CoCuNiSi3 [R3m]; BLYP; density of states within about 0.4 eV of the Fermi energy 0.446 states/eV per atom